First-principles data

crystal & symmetry & system & method & remark & result \\
\hline
tetragonal Fe3 Ru1 Ta4 & #123 & - & PET-OMat-S (machine-learned potential) & without LO-TO splitting & top zone-centre optical mode 217 cm^-1 \\
MoAsO5 & C2/c & at 4 GPa & PBEsol & - & net magnetic moment μ 0.14 Bohr magnetons per atom \\
rhombohedral N6 Sc8 Zr1 & #148 & at 1.5 GPa & PBEsol & - & volume per atom 13.7 Å^3/atom \\
orthorhombic Au1 Cu1 In2 Ni2 & #65 & - & r²SCAN & - & E_f -0.04 eV atom⁻¹ \\
monoclinic Mg1 O6 Ta1 V1 & #8 & - & HSE06 & - & unit-cell parameter a 9.517 Å; lattice parameter b 3.645 Å; c lattice constant 6.661 Å; density 5.549 g/cm³; average distance from each atom to its closest neighbor 1.805 Å; conventional-cell β 114.2 deg \\
trigonal Pb4 Si3 Sn5 & #156 & +1.5% biaxial strain in the (11-20) plane & PBEsol & - & theoretical electronic band gap 0.00 eV \\
trigonal Se4 Te2 V1 W2 & #156 & -2% biaxial strain in the (0001) plane & r2SCAN+D3(BJ) & - & near-Fermi-level density of states (DOS, window half-width ≈ 0.2 eV) 0.143 states/eV per atom; spin polarisation of the electronic states near the Fermi level -90.15 %; largest atomic spin magnetic moment 1.074 Bohr magnetons \\
orthorhombic In3 Mg2 Y1 & #65 & - & MACE-MPA-0 (machine-learned potential) & - & arithmetic mean of the Voigt and Reuss shear moduli 26.91 GPa; Hill-averaged Young's modulus 68.26 GPa; Poisson's ratio (Hill) 0.268; longitudinal wave velocity of the polycrystalline aggregate 3.917 km/s; polycrystalline shear wave velocity 2.204 km/s; Debye temperature from elastic wave velocities 252.8 K \\